DFT results

1. HZO (HfZrO$_{4}$) [Pc], $\mathrm{Ti_{Hf}}$-$\mathrm{H_{i}}$, polar orthorhombic phase, Hf and Zr in alternate (001) planes, charge -3, spin 1, about C1 symmetry, nucleus: Hf with 7 O at 2.06 to 2.23 Å, 3.47 Å from the atom with the most spin: DD-PBE0 on HSE06 geometries (remark: hardly checked against measurements for such a metal; the isotropic part lacks core polarization) isotropic ¹⁷⁷Hf hyperfine coupling a 5.23 MHz, axial ¹⁷⁷Hf hyperfine coupling b (A∥ = a + 2b) -0.15 MHz